First-principles data

Crystal  Method  Theoretical smallest direct gap [eV]  measured
rock salt LiI  GW (G0W0 from PBE)  6.076  band gap 6.0 eV